First-principles data

## AlZr (space group P-6m2)
PBE+SOC results
density of states within about 0.2 eV of the Fermi energy: 1.167 states/eV per atom

## Hf2O8SiTi (space group I-4m2, #119), -1.2% uniaxial strain along [110]
PBEsol results
computed direct band gap: 3.812 eV